Calculated properties

barium titanium niobium oxide (Ba2TiNbO6) (space group P4/mmm), under biaxial strain of +1% in the (001) plane by optB88-vdW → DOS near EF (about ±0.2 eV) 0.225 states/eV per atom, strain energy per atom 2.553 meV per atom, average in-plane normal stress (+ tensile, − compressive) 3.353 GPa
scandium indium oxide (ScInO3) (space group R3c), under biaxial strain of +1% in the (10-10) plane by RPBE → strain energy per atom 1.792 meV per atom, average in-plane normal stress (+ tensile, − compressive) 2.236 GPa
GeSi2C3 (space group P6_3mc) by HSE06@PBE → calculated minimum direct band gap 4.119 eV
magnesium tin oxide (MgSn2O3), two-dimensional structure by PBE → unit-cell edge length a 5.517 Å, length of lattice vector b 16.56 Å, mean NN distance 2.124 Å, vertical height h between the lowest and highest atoms 2.266 Å
V5P4Br4 (space group Cm), +2% biaxial strain in the (001) plane, other dimensions held by PBE → DOS near EF (about ±0.4 eV) 0.606 states/eV per atom, strain energy per atom 4.218 meV per atom, average in-plane normal stress (+ tensile, − compressive) 1.793 GPa
BaCaHfTiO6 (space group I-4), -1.5% biaxial strain in the (001) plane by MACE-MPA-0 (machine-learned potential) → volume per atom 12.9 Å^3/atom
BaSnCSe (space group R3m), at p = 2 GPa by r²SCAN → average vF 2.245 10⁵ m/s
intermetallic CoPtCu (space group P3m1) by PBEsol → ΔHf 0.04 eV/atom